Simulation summary

r2SCAN on rescaled PBEsol geometries predicts that a freestanding 0.2-nm-thick (111)-oriented thin film of nickel (No. 225) (1-atomic-layer slab, [10-1] transport direction, 300 K) (remark: not checked against measurements) has a ballistic-limit G/W of 6.99 G₀/nm, a specific ballistic conductance Gb/A of 2.70 ×10¹⁵ S/m², a specific ballistic conductance (G/A) divided by its bulk value of 1.59, a conductivity relative to bulk at the same constant relaxation time of 2.04 and a majority-spin fraction of the ballistic conductance of 25 %.
PBEsol on rescaled r2SCAN geometries predicts that a freestanding 1.9-nm-thick (10-10)-oriented thin film of Al3Pt2 (No. 164) (16 atomic layers, Al-terminated on both sides, T = 300 K, transport along [1-210]) (remark: not checked against measurements) has a width-normalized ballistic conductance at ΔEF = -0.2 eV of 11.0 G₀/nm, a width-normalized ballistic conductance at ΔEF = -0.1 eV of 10.3 G₀/nm, a width-normalized ballistic conductance at ΔEF = +0.1 eV of 8.75 G₀/nm and a width-normalized ballistic conductance at ΔEF = +0.2 eV of 8.67 G₀/nm.